Simulation summary

Task: estimate the r2SCAN-D4/SMD//B3LYP-D4 result for the breaking of the Si-N bond by F⁻(aq) in silicon nitride modeled as the cluster Si(OH)3-NHSiH3 (1 M etchant, 6 more waters treated explicitly, associative channel) (remark: this method missed its lab check; in ωB97M-V/SMD it lies below a neighboring minimum, so is no barrier from that side).
Answer: free energy of the third activated complex (H transfer) relative to the sum of the individual reactant free energies at 25 °C 26.1 kJ/mol and Gibbs free energy of the fourth transition state (Si-N bond cleavage) relative to the separated reactants at 25 °C 19.5 kJ/mol

Task: estimate the PBE0-D3(BJ)/SMD//B3LYP-D4 result for Si-N bond breaking by aqueous N(CH3)4⁺/OH⁻ etchant in the Si nitride model cluster Si(NHSiH3)(OH)2-NHSiH3 (associative route in 1 M pre-associated etchant with 3 extra explicit solvent waters) (remark: this method missed its lab check; in ωB97M-V/SMD it lies below a neighboring minimum, so is no barrier from that side).
Answer: ΔG‡ for Si-N cleavage with H transfer via TS3 measured from the separated reactants at 25 °C 32.7 kJ/mol

Q: What does LC-ωPBE-D3(BJ)/SMD//B3LYP-D4 give for the aqueous cleavage of the Si-O bond of Si(OH)3-OB(OH)2 (a cluster model of borosilicate glass) by HF with H3PO4 (3 further explicit waters, etchant at 1 mol/L, its parts already together, associative path) (remark: this method missed its lab check; in ωB97M-V/SMD it lies below a neighboring minimum, so is no barrier from that side)?
A: The free energy of the third activated complex (H transfer) relative to the sum of the individual reactant free energies at 25 °C is 15.2 kJ/mol and the Gibbs free energy of the fourth transition state (Si-O bond cleavage) relative to the separated reactants at 25 °C is 24.7 kJ/mol.

Task: estimate the LC-ωPBE-D3(BJ)/SMD//B3LYP-D4 result for Si-H bond cleavage in SiH(CH3)2-H, a cluster model of H-rich SiC or SiCO, by aqueous OH⁻ (1 M etchant, 3 more waters treated explicitly, associative channel) (remark: this method missed its lab check; in ωB97M-V/SMD it lies below a neighboring minimum, so is no barrier from that side).
Answer: free energy of the third activated complex (H transfer) relative to the sum of the individual reactant free energies at 25 °C 43.1 kJ/mol

Task: estimate the LC-ωPBE-D3(BJ)/SMD//B3LYP-D4 result for HF attack on an In(OH)2(H2O)-AsH2 cluster representing InAs with In–As bond rupture in aqueous medium (pathway with the entering group first bound to the metal, at 1 M etchant with 3 more explicit waters) (remark: this method missed its lab check; in ωB97M-V/SMD it lies below a neighboring minimum, so is no barrier from that side; includes the metal's uptake of water; the metal may hold too few waters).
Answer: free energy of the third transition state (In-As bond breaking) with respect to the isolated reactants at 25 °C 10.1 kJ/mol

Q: What does r2SCAN-D4/SMD//B3LYP-D4 give for Ge-Ge bond cleavage by HF in the germanium cluster model Ge(GeH3)(OH)2-GeH3 in water (1 M etchant, 6 more waters treated explicitly, associative channel) (remark: this method missed its lab check; in ωB97M-V/SMD it lies below a neighboring minimum, so is no barrier from that side)?
A: The free energy of the third activated complex (H transfer) relative to the sum of the individual reactant free energies at 25 °C is 102.7 kJ/mol.

Q: What does r2SCAN-D4/SMD//B3LYP-D4 give for the HF2⁻ + NH4⁺ cleavage of SiF3-H at its Si-H bond in water (associative route in 1 M pre-associated etchant with 3 extra explicit solvent waters) (remark: this method missed its lab check; in ωB97M-V/SMD it lies below a neighboring minimum, so is no barrier from that side)?
A: The ΔG‡ for Si-O cleavage with H transfer via TS3 measured from the separated reactants at 25 °C is -12.3 kJ/mol.

Task: estimate the r2SCAN-D4/SMD//B3LYP-D4 result for aqueous Si-N bond cleavage of Si(NH2)2-NH in the Si(NH2)2NH(SiH2NH)3 ring (silicon nitride cluster model) by water (+3 explicit H2O, pure H2O, associative) (remark: this method missed its lab check; in ωB97M-V/SMD it lies below a neighboring minimum, so is no barrier from that side).
Answer: free energy of the third activated complex (H transfer) relative to the sum of the individual reactant free energies at 25 °C 23.8 kJ/mol